NiAs-type titanium arsenide, pressure: 8 GPa; optB88-vdW; density of states within about 0.2 eV of the Fermi level 0.802 states/eV per atom; mean Fermi velocity 2.991 10⁵ m/s